Relaxed structures from a DFT study of the reaction O-H* + VCl4 → O-VCl3* + HCl (first ligand exchange) on hydroxylated α-Al2O3(0001), with 15.3 bridging OH per nm²

They can include metastable forms and reference structures, such as a clean host or a free molecule. Learned potentials proposed many of the starting structures, and made any amorphous part.

A slab (Al49Cl3H20O84V, net moment 1 μB), relaxed in r2SCAN+rVV10 with the first 35 atoms held:
157
Lattice="12.5758 0 0 -6.2879 10.891 0 0 0 25" pbc="T T F"
Al 0.001 0 6
Al 8.085 1.556 6
Al 3.594 3.112 6
Al -0.897 4.668 6
Al 7.187 6.224 6
Al 2.696 7.78 6
Al -1.796 9.335 6
O 11.002 0.59 6.137
O 1.299 1.069 6.137
O 3.871 1.453 6.137
O 6.511 2.146 6.137
O 9.383 2.625 6.137
O -0.621 3.009 6.137
O 2.019 3.702 6.137
O 4.892 4.181 6.137
O 7.464 4.565 6.137
O -2.472 5.258 6.137
O 0.401 5.737 6.137
O 2.972 6.121 6.137
O 5.612 6.814 6.137
O -4.091 7.293 6.137
O -1.519 7.677 6.137
O 1.121 8.369 6.137
O 3.994 8.848 6.137
O 6.565 9.233 6.137
O -3.37 9.925 6.137
O -0.498 10.404 6.137
O 2.074 10.789 6.137
Al 5.391 1.038 7.002
Al 0.899 2.594 7.002
Al 8.984 4.149 7.002
Al 4.492 5.705 7.002
Al 0.001 7.261 7.002
Al -4.491 8.817 7.002
Al 3.594 10.373 7.002
Al 2.695 0.519 7.281
Al 10.78 2.076 7.282
Al 6.289 3.631 7.281
Al 1.796 5.184 7.28
Al -2.695 6.741 7.282
Al 5.394 8.299 7.28
Al 0.897 9.857 7.278
O 4.278 0.065 8.281
O 6.79 0.556 8.281
O 9.598 0.932 8.279
O -0.215 1.621 8.283
O 2.298 2.114 8.275
O 5.106 2.488 8.276
O 7.871 3.176 8.278
O 10.385 3.668 8.277
O 0.613 4.048 8.28
O 3.374 4.735 8.285
O 5.888 5.226 8.274
O 8.699 5.599 8.275
O -1.112 6.293 8.284
O 1.398 6.79 8.279
O 4.204 7.154 8.278
O 6.971 7.844 8.276
O -3.089 8.336 8.277
O -0.282 8.713 8.284
O 2.475 9.403 8.275
O 4.993 9.896 8.278
O -4.774 10.266 8.277
Al 2.696 7.789 9.119
Al -1.8 9.336 9.148
Al 8.087 1.558 9.154
Al 3.596 3.104 9.154
Al -0.901 4.666 9.154
Al 7.187 6.22 9.152
Al -6.281 10.888 9.16
Al 5.389 1.042 9.616
Al 0.891 2.582 9.61
Al 8.98 4.146 9.615
Al 4.493 5.701 9.612
Al -0.004 7.269 9.615
Al -4.495 8.815 9.612
Al 3.605 10.385 9.609
O 3.81 8.743 10.444
O 8.374 0.114 10.463
O 11.193 0.481 10.471
O 1.117 0.958 10.465
O 3.871 1.676 10.465
O 6.703 2.036 10.456
O 9.207 2.516 10.469
O -0.608 3.241 10.478
O 2.197 3.577 10.459
O 4.701 4.073 10.461
O 7.458 4.785 10.457
O -2.285 5.142 10.455
O 0.225 5.652 10.474
O 2.931 6.344 10.461
O 5.798 6.703 10.451
O 8.298 7.184 10.458
O -1.512 7.902 10.482
O 1.296 8.278 10.497
O 6.565 9.456 10.462
O -3.183 9.81 10.461
O -0.683 10.287 10.473
Al 1.792 5.143 11.35
Al 2.7 0.519 11.398
Al 10.792 2.071 11.414
Al 6.29 3.627 11.398
Al -2.714 6.731 11.388
Al 5.415 8.297 11.403
Al 0.901 9.893 11.365
Al 2.739 7.79 11.648
Al 12.558 0.013 11.739
Al 8.08 1.587 11.73
Al 3.574 3.148 11.735
Al -0.924 4.688 11.73
Al 7.155 6.236 11.726
Al -1.828 9.334 11.713
O 4.239 7.31 12.502
O 6.943 0.445 12.551
H 4.816 0.617 12.627
O 9.609 1.09 12.577
O -0.41 1.539 12.631
O 2.438 2.014 12.596
O 5.107 2.66 12.57
O 7.656 3.097 12.623
O -2.038 3.549 12.608
O 0.631 4.348 12.602
O 3.137 4.701 12.576
O 6.018 5.112 12.587
H 3.873 5.332 12.647
O 8.69 5.754 12.556
O -1.39 6.187 12.6
O 6.775 7.763 12.615
O -2.948 8.223 12.607
O 5.126 9.775 12.597
O -4.757 10.437 12.563
O -2.203 10.866 12.613
H 0.355 2.134 12.679
H 8.393 3.73 12.666
H 7.534 8.367 12.655
O -0.276 8.925 12.738
O 2.282 9.27 12.658
H -0.678 6.808 12.772
O 1.559 6.9 12.797
H 3.006 9.905 12.829
H 7.141 0.244 13.481
H 9.749 1.315 13.498
H 2.748 1.776 13.473
H 5.299 2.853 13.488
H -1.694 3.312 13.473
H 0.797 4.687 13.487
H 6.322 4.882 13.468
H 8.889 5.959 13.47
H 4.292 7.428 13.459
H -2.611 7.966 13.47
H 5.408 9.495 13.472
H -0.405 9.559 13.468
H -4.582 10.618 13.487
V 1.314 7.988 14.098
Cl 3.151 7.617 15.345
Cl 0.84 9.994 15.264
Cl -0.06 6.776 15.367

A slab (Al49Cl3H20O84V, net moment 1 μB), relaxed in r2SCAN+rVV10 with the first 35 atoms held:
157
Lattice="12.5758 0 0 -6.2879 10.891 0 0 0 25" pbc="T T F"
Al 0.001 0 6
Al 8.085 1.556 6
Al 3.594 3.112 6
Al -0.897 4.668 6
Al 7.187 6.224 6
Al 2.696 7.78 6
Al -1.796 9.335 6
O 11.002 0.59 6.137
O 1.299 1.069 6.137
O 3.871 1.453 6.137
O 6.511 2.146 6.137
O 9.383 2.625 6.137
O -0.621 3.009 6.137
O 2.019 3.702 6.137
O 4.892 4.181 6.137
O 7.464 4.565 6.137
O -2.472 5.258 6.137
O 0.401 5.737 6.137
O 2.972 6.121 6.137
O 5.612 6.814 6.137
O -4.091 7.293 6.137
O -1.519 7.677 6.137
O 1.121 8.369 6.137
O 3.994 8.848 6.137
O 6.565 9.233 6.137
O -3.37 9.925 6.137
O -0.498 10.404 6.137
O 2.074 10.789 6.137
Al 5.391 1.038 7.002
Al 0.899 2.594 7.002
Al 8.984 4.149 7.002
Al 4.492 5.705 7.002
Al 0.001 7.261 7.002
Al -4.491 8.817 7.002
Al 3.594 10.373 7.002
Al 2.694 0.521 7.282
Al 10.781 2.075 7.282
Al 6.289 3.63 7.281
Al 1.797 5.184 7.281
Al -2.695 6.741 7.281
Al 5.394 8.3 7.28
Al 0.898 9.857 7.278
O 4.278 0.066 8.28
O 6.791 0.555 8.279
O 9.601 0.931 8.278
O -0.215 1.623 8.283
O 2.298 2.115 8.274
O 5.108 2.488 8.275
O 7.873 3.174 8.278
O 10.385 3.669 8.277
O 0.613 4.051 8.279
O 3.375 4.735 8.285
O 5.888 5.225 8.273
O 8.698 5.6 8.276
O -1.114 6.294 8.286
O 1.397 6.791 8.279
O 4.205 7.154 8.278
O 6.971 7.844 8.275
O -3.089 8.336 8.28
O -0.284 8.712 8.286
O 2.476 9.402 8.275
O 4.996 9.895 8.279
O -4.774 10.266 8.279
Al 7.185 6.22 9.147
Al 2.696 7.788 9.119
Al -1.802 9.339 9.145
Al 0.007 0.001 9.168
Al 8.09 1.555 9.153
Al 3.596 3.103 9.157
Al -0.9 4.666 9.155
Al 5.39 1.044 9.613
Al 0.892 2.585 9.613
Al 8.981 4.141 9.613
Al 4.49 5.697 9.611
Al -0.006 7.272 9.615
Al -4.495 8.819 9.61
Al 3.612 10.383 9.611
O 5.796 6.696 10.45
O 3.814 8.741 10.447
O 8.379 0.11 10.462
O 11.2 0.472 10.473
O 1.116 0.959 10.462
O 3.874 1.683 10.459
O 6.708 2.03 10.455
O 9.212 2.512 10.468
O -0.608 3.249 10.477
O 2.198 3.584 10.456
O 4.704 4.072 10.463
O 7.455 4.777 10.456
O -2.289 5.144 10.454
O 0.219 5.658 10.477
O 2.931 6.346 10.46
O 8.292 7.185 10.461
O -1.52 7.905 10.49
O 1.295 8.278 10.497
O 6.57 9.444 10.47
O -3.185 9.814 10.466
O -0.676 10.286 10.464
Al 2.702 0.549 11.404
Al 10.805 2.066 11.412
Al 6.291 3.608 11.399
Al 1.788 5.145 11.351
Al -2.725 6.733 11.373
Al 5.419 8.293 11.406
Al 0.906 9.891 11.362
Al 2.742 7.79 11.649
Al 8.091 1.579 11.729
Al 3.579 3.159 11.745
Al -0.932 4.698 11.735
Al 7.139 6.199 11.716
Al -1.817 9.351 11.702
Al 0.008 0 11.757
O 6.951 0.44 12.549
O 8.689 5.765 12.546
O 4.243 7.307 12.503
H 4.828 0.636 12.62
O 9.619 1.082 12.576
O -0.408 1.54 12.616
O 2.429 2.045 12.572
O 5.111 2.649 12.566
O 7.663 3.088 12.622
O -2.038 3.551 12.611
O 0.622 4.367 12.605
O 3.137 4.713 12.576
O 6.01 5.088 12.586
H 3.867 5.35 12.644
O -1.41 6.212 12.597
O 6.766 7.715 12.631
O -2.994 8.277 12.625
O 5.154 9.761 12.607
O -4.732 10.566 12.625
O -2.185 10.88 12.594
H 0.367 2.121 12.681
H 8.406 3.712 12.663
H 7.603 8.192 12.653
O -0.286 8.922 12.736
O 2.283 9.267 12.659
H -0.691 6.827 12.765
O 1.559 6.902 12.794
H 2.999 9.91 12.831
H -4.321 9.775 12.978
H 7.144 0.238 13.48
H 9.766 1.304 13.496
H 2.61 1.727 13.459
H 5.297 2.822 13.489
H -1.684 3.306 13.469
H 0.796 4.691 13.494
H 6.293 4.873 13.477
H 8.899 5.915 13.467
H 4.292 7.432 13.46
H -2.635 7.994 13.474
H 5.435 9.505 13.489
H -0.409 9.554 13.468
V 1.317 7.98 14.104
Cl 3.154 7.6 15.343
Cl 0.84 9.98 15.264
Cl -0.057 6.762 15.363

A slab (Al49Cl3H20O84V, net moment 1 μB), relaxed in r2SCAN+rVV10 with the first 35 atoms held:
157
Lattice="12.5758 0 0 -6.2879 10.891 0 0 0 25" pbc="T T F"
Al 0.001 0 6
Al 8.085 1.556 6
Al 3.594 3.112 6
Al -0.897 4.668 6
Al 7.187 6.224 6
Al 2.696 7.78 6
Al -1.796 9.335 6
O 11.002 0.59 6.137
O 1.299 1.069 6.137
O 3.871 1.453 6.137
O 6.511 2.146 6.137
O 9.383 2.625 6.137
O -0.621 3.009 6.137
O 2.019 3.702 6.137
O 4.892 4.181 6.137
O 7.464 4.565 6.137
O -2.472 5.258 6.137
O 0.401 5.737 6.137
O 2.972 6.121 6.137
O 5.612 6.814 6.137
O -4.091 7.293 6.137
O -1.519 7.677 6.137
O 1.121 8.369 6.137
O 3.994 8.848 6.137
O 6.565 9.233 6.137
O -3.37 9.925 6.137
O -0.498 10.404 6.137
O 2.074 10.788 6.137
Al 5.39 1.038 7.002
Al 0.899 2.594 7.002
Al 8.984 4.149 7.002
Al 4.492 5.705 7.002
Al 0.001 7.261 7.002
Al -4.49 8.817 7.002
Al 3.594 10.373 7.002
Al 2.695 0.516 7.281
Al 10.779 2.072 7.282
Al 6.291 3.63 7.282
Al 1.797 5.188 7.276
Al -2.696 6.745 7.281
Al 5.392 8.299 7.282
Al 0.898 9.857 7.282
O 4.276 0.069 8.281
O 6.789 0.562 8.28
O 9.598 0.934 8.28
O -0.216 1.621 8.284
O 2.297 2.115 8.276
O 5.109 2.492 8.279
O 7.871 3.177 8.285
O 10.384 3.666 8.28
O 0.612 4.044 8.276
O 3.378 4.732 8.279
O 5.891 5.224 8.281
O 8.701 5.598 8.281
O -1.116 6.291 8.276
O 1.398 6.785 8.279
O 4.208 7.155 8.276
O 6.973 7.842 8.279
O -3.092 8.338 8.276
O -0.286 8.714 8.28
O 2.476 9.404 8.28
O 4.992 9.894 8.278
O -4.775 10.265 8.276
Al 3.599 3.106 9.138
Al -0.905 4.666 9.136
Al 2.698 7.789 9.148
Al 8.088 1.555 9.16
Al 7.193 6.223 9.155
Al -1.804 9.34 9.156
Al 6.291 10.882 9.158
Al 5.392 1.038 9.619
Al 0.893 2.571 9.606
Al 8.978 4.147 9.622
Al 4.506 5.708 9.603
Al -0.015 7.283 9.601
Al -4.492 8.814 9.618
Al 3.595 10.377 9.618
O 2.195 3.601 10.447
O 0.206 5.629 10.437
O 2.971 6.345 10.444
O 8.364 0.129 10.465
O 11.188 0.477 10.472
O 1.113 0.947 10.457
O 3.862 1.678 10.457
O 6.694 2.041 10.476
O 9.209 2.525 10.481
O -0.601 3.232 10.486
O 4.687 4.082 10.482
O 7.458 4.787 10.472
O -2.282 5.141 10.469
O 5.801 6.702 10.457
O 8.305 7.182 10.469
O -1.526 7.899 10.462
O 1.303 8.253 10.473
O 3.805 8.737 10.459
O 6.562 9.447 10.466
O -3.183 9.809 10.466
O -0.677 10.297 10.466
Al 1.791 5.208 11.234
Al 2.696 0.501 11.409
Al 10.793 2.063 11.419
Al 6.285 3.632 11.417
Al -2.695 6.74 11.402
Al 5.389 8.287 11.405
Al 0.91 9.87 11.398
Al 8.071 1.589 11.737
Al 3.568 3.107 11.703
Al -0.902 4.665 11.705
Al 7.16 6.241 11.725
Al 2.685 7.808 11.733
Al -1.797 9.345 11.728
Al 6.267 10.889 11.731
O 2.403 2.014 12.53
O -1.268 6.22 12.53
O 4.208 7.299 12.527
O 6.938 0.457 12.607
O 9.609 1.114 12.583
O -0.411 1.519 12.631
O 5.087 2.677 12.578
O 7.653 3.105 12.636
O -1.979 3.553 12.642
O 3.115 4.672 12.624
O 6.009 5.125 12.596
O 8.695 5.768 12.591
O 1.527 6.642 12.613
H 0.619 7.013 12.605
O 6.762 7.759 12.623
O -2.939 8.222 12.604
O -0.247 8.878 12.572
O 2.273 9.323 12.617
O 5.121 9.768 12.594
O -4.769 10.427 12.578
O -2.221 10.863 12.62
H 4.801 0.603 12.679
H 0.372 2.088 12.685
H 8.386 3.74 12.686
O 0.68 4.35 12.679
H 3.867 5.296 12.708
H 7.5 8.39 12.653
H 3.038 9.921 12.67
H 7.287 0.193 13.461
H 9.776 1.343 13.498
H 2.497 1.954 13.489
H 5.226 2.845 13.51
H -1.601 3.305 13.491
H 6.301 4.89 13.48
H 8.775 6.05 13.503
H -1.298 6.172 13.495
H 4.293 7.353 13.483
H -2.655 8.057 13.505
H -0.096 9.114 13.489
H 5.416 9.497 13.466
H -4.599 10.676 13.488
V 1.572 4.999 14.044
Cl 3.081 6.259 15.191
Cl 1.921 3.149 15.298
Cl -0.224 5.654 15.297

A slab (Al49Cl3H20O84V, net moment 1 μB), relaxed in r2SCAN+rVV10 with the first 35 atoms held:
157
Lattice="12.5758 0 0 -6.2879 10.891 0 0 0 25" pbc="T T F"
Al 0.001 0 6
Al 8.085 1.556 6
Al 3.594 3.112 6
Al -0.897 4.668 6
Al 7.187 6.224 6
Al 2.696 7.78 6
Al -1.796 9.335 6
O 11.002 0.59 6.137
O 1.299 1.069 6.137
O 3.871 1.453 6.137
O 6.511 2.146 6.137
O 9.383 2.625 6.137
O -0.621 3.009 6.137
O 2.019 3.702 6.137
O 4.892 4.181 6.137
O 7.464 4.565 6.137
O -2.472 5.258 6.137
O 0.401 5.737 6.137
O 2.972 6.121 6.137
O 5.612 6.814 6.137
O -4.091 7.293 6.137
O -1.519 7.677 6.137
O 1.121 8.369 6.137
O 3.994 8.848 6.137
O 6.565 9.233 6.137
O -3.37 9.925 6.137
O -0.498 10.404 6.137
O 2.074 10.788 6.137
Al 5.39 1.038 7.002
Al 0.899 2.594 7.002
Al 8.984 4.149 7.002
Al 4.492 5.705 7.002
Al 0.001 7.261 7.002
Al -4.49 8.817 7.002
Al 3.594 10.373 7.002
Al 2.696 0.518 7.282
Al 10.779 2.075 7.283
Al 6.29 3.629 7.282
Al 1.796 5.186 7.279
Al -2.693 6.742 7.281
Al 5.391 8.301 7.28
Al 0.898 9.856 7.281
O 4.278 0.064 8.283
O 6.788 0.561 8.278
O 9.598 0.935 8.277
O -0.214 1.621 8.28
O 2.298 2.114 8.278
O 5.104 2.49 8.28
O 7.865 3.18 8.283
O 10.379 3.672 8.276
O 0.616 4.046 8.28
O 3.376 4.734 8.283
O 5.887 5.229 8.282
O 8.697 5.601 8.277
O -1.112 6.288 8.28
O 1.403 6.779 8.274
O 4.203 7.153 8.277
O 6.968 7.845 8.279
O -3.09 8.338 8.277
O -0.28 8.71 8.28
O 2.48 9.402 8.281
O 4.992 9.895 8.28
O -4.772 10.269 8.277
Al 3.594 3.106 9.148
Al 7.189 6.226 9.143
Al 2.691 7.78 9.135
Al 0.004 0.002 9.157
Al 8.086 1.557 9.158
Al -0.902 4.663 9.153
Al -1.793 9.332 9.159
Al 5.389 1.03 9.617
Al 0.889 2.587 9.614
Al 8.978 4.153 9.618
Al 4.491 5.703 9.601
Al -0.004 7.264 9.611
Al -4.482 8.822 9.609
Al 3.593 10.384 9.615
O 8.36 0.129 10.455
O 11.187 0.484 10.468
O 1.116 0.963 10.472
O 3.864 1.664 10.47
O 6.685 2.036 10.47
O 9.191 2.527 10.47
O -0.627 3.236 10.455
O 2.209 3.583 10.464
O 4.689 4.074 10.473
O 7.445 4.799 10.462
O -2.287 5.15 10.465
O 0.225 5.645 10.466
O 2.974 6.33 10.482
O 5.773 6.722 10.471
O 8.301 7.186 10.455
O -1.519 7.897 10.462
O 1.319 8.238 10.464
O 3.823 8.725 10.455
O 6.574 9.471 10.451
O -3.178 9.806 10.469
O -0.675 10.29 10.47
Al 2.695 0.49 11.407
Al 10.776 2.083 11.405
Al 6.278 3.628 11.391
Al 1.792 5.167 11.358
Al -2.687 6.74 11.4
Al 5.417 8.349 11.36
Al 0.916 9.853 11.39
Al 12.552 0.034 11.743
Al 8.055 1.588 11.737
Al 3.549 3.075 11.718
Al -0.908 4.691 11.729
Al 7.184 6.259 11.7
Al 2.712 7.799 11.69
Al -1.795 9.343 11.738
O 0.652 4.242 12.524
H 4.108 5.019 12.51
O 5.952 5.188 12.545
O 6.934 0.44 12.603
O 9.596 1.119 12.572
O -0.428 1.55 12.63
O 2.424 1.983 12.609
O 5.096 2.69 12.58
O 7.63 3.124 12.614
O -2.039 3.569 12.606
O 3.208 4.663 12.641
O 8.689 5.766 12.567
O -1.326 6.207 12.621
O 6.743 7.768 12.586
O -2.942 8.22 12.602
O -0.244 8.845 12.56
O 2.294 9.318 12.553
O 5.11 9.778 12.559
H 3.044 9.927 12.647
O -4.776 10.419 12.57
O -2.215 10.862 12.628
H 4.825 0.584 12.674
H 0.323 2.166 12.668
H 8.373 3.749 12.664
H -0.609 6.856 12.69
H 7.47 8.407 12.668
O 1.714 6.638 12.751
H 4.785 6.598 12.763
O 4.162 7.347 12.76
H 5.277 9.45 13.446
H 7.268 0.175 13.464
H 9.769 1.327 13.49
H 2.736 1.76 13.489
H 5.25 2.908 13.502
H -1.7 3.328 13.472
H 0.78 4.419 13.472
H 6.077 5.03 13.49
H 8.836 5.969 13.491
H -2.616 7.959 13.467
H -0.021 8.995 13.48
H -4.607 10.62 13.491
V 2.711 6.318 14.157
Cl 4.575 5.494 15.211
Cl 1.27 5.07 15.362
Cl 2.463 8.1 15.431

A slab (Al49Cl3H20O84V, net moment 1 μB), relaxed in r2SCAN+rVV10 with the first 35 atoms held:
157
Lattice="12.5758 0 0 -6.2879 10.891 0 0 0 25" pbc="T T F"
Al 0.001 0 6
Al 8.085 1.556 6
Al 3.594 3.112 6
Al -0.897 4.668 6
Al 7.187 6.224 6
Al 2.696 7.78 6
Al -1.796 9.335 6
O 11.002 0.59 6.137
O 1.299 1.069 6.137
O 3.871 1.453 6.137
O 6.511 2.146 6.137
O 9.383 2.625 6.137
O -0.621 3.009 6.137
O 2.019 3.702 6.137
O 4.892 4.181 6.137
O 7.464 4.565 6.137
O -2.472 5.258 6.137
O 0.401 5.737 6.137
O 2.972 6.121 6.137
O 5.612 6.814 6.137
O -4.091 7.293 6.137
O -1.519 7.677 6.137
O 1.121 8.369 6.137
O 3.994 8.848 6.137
O 6.565 9.233 6.137
O -3.37 9.925 6.137
O -0.498 10.404 6.137
O 2.074 10.789 6.137
Al 5.391 1.038 7.002
Al 0.899 2.594 7.002
Al 8.984 4.149 7.002
Al 4.492 5.705 7.002
Al 0.001 7.261 7.002
Al -4.491 8.817 7.002
Al 3.594 10.373 7.002
Al 2.696 0.518 7.281
Al 10.779 2.076 7.281
Al 6.29 3.629 7.282
Al 1.796 5.186 7.278
Al -2.694 6.742 7.281
Al 5.392 8.299 7.28
Al 0.898 9.856 7.282
O 4.276 0.065 8.281
O 6.788 0.559 8.277
O 9.598 0.933 8.277
O -0.215 1.62 8.278
O 2.298 2.116 8.277
O 5.105 2.488 8.277
O 7.867 3.178 8.28
O 10.38 3.671 8.273
O 0.616 4.047 8.28
O 3.375 4.738 8.284
O 5.887 5.229 8.279
O 8.699 5.601 8.276
O -1.112 6.289 8.279
O 1.404 6.781 8.279
O 4.203 7.156 8.28
O 6.97 7.844 8.278
O -3.092 8.338 8.277
O -0.282 8.711 8.281
O 2.481 9.4 8.286
O 4.991 9.892 8.281
O -4.773 10.268 8.276
Al 0.005 0 9.15
Al 3.597 3.108 9.146
Al -0.904 4.663 9.15
Al 7.191 6.223 9.149
Al 2.694 7.779 9.143
Al 8.084 1.557 9.156
Al -1.798 9.334 9.158
Al 5.388 1.035 9.615
Al 0.892 2.59 9.611
Al 8.977 4.151 9.618
Al 4.495 5.701 9.605
Al -0.011 7.268 9.609
Al -4.485 8.815 9.609
Al 3.592 10.383 9.615
O 8.357 0.127 10.455
O 11.187 0.479 10.468
O 1.116 0.964 10.466
O 3.863 1.666 10.466
O 6.689 2.034 10.466
O 9.197 2.522 10.466
O -0.625 3.236 10.45
O 2.214 3.589 10.461
O 4.692 4.065 10.461
O 7.449 4.791 10.457
O -2.284 5.147 10.463
O 0.226 5.649 10.462
O 2.983 6.351 10.498
O 5.778 6.72 10.458
O 8.294 7.183 10.462
O -1.526 7.898 10.463
O 1.309 8.248 10.47
O 3.823 8.736 10.481
O 6.572 9.463 10.453
O -3.186 9.808 10.469
O -0.686 10.293 10.466
Al 1.794 5.175 11.342
Al 2.695 0.5 11.403
Al 10.78 2.083 11.4
Al 6.287 3.62 11.408
Al -2.698 6.734 11.401
Al 5.426 8.312 11.358
Al 0.891 9.868 11.387
Al 12.553 0.03 11.722
Al 8.062 1.583 11.732
Al 3.567 3.088 11.713
Al -0.906 4.69 11.725
Al 7.162 6.235 11.718
Al 2.674 7.835 11.706
Al -1.812 9.343 11.737
O 0.661 4.238 12.508
H 4.147 5.112 12.459
O 5.972 5.134 12.508
O 6.917 0.452 12.592
O 9.603 1.1 12.568
O -0.424 1.543 12.622
O 2.429 2.004 12.607
O 5.096 2.67 12.585
O 7.647 3.1 12.618
O -2.03 3.563 12.605
O 3.26 4.703 12.612
O 8.692 5.761 12.561
O -1.326 6.205 12.619
O 6.74 7.754 12.604
O -2.954 8.219 12.603
O -0.26 8.85 12.56
O 2.257 9.351 12.573
O 5.148 9.762 12.603
O -4.777 10.431 12.57
O -2.223 10.866 12.626
H 4.815 0.592 12.673
H 0.33 2.154 12.661
H 8.376 3.74 12.673
H -0.613 6.858 12.688
H 7.492 8.369 12.656
H 2.987 9.987 12.653
O 1.709 6.622 12.751
O 4.118 7.363 12.781
H 5.556 9.525 13.442
H 7.232 0.193 13.461
H 9.772 1.316 13.485
H 2.75 1.779 13.483
H 5.251 2.934 13.495
H -1.692 3.319 13.47
H 0.788 4.387 13.46
H 5.948 5.085 13.474
H 8.838 5.938 13.49
H -2.63 7.957 13.468
H 4.28 8.005 13.484
H -0.042 9.015 13.479
H -4.601 10.658 13.483
V 2.75 6.188 14.098
Cl 4.641 5.404 15.175
Cl 1.355 4.934 15.347
Cl 2.567 7.983 15.413
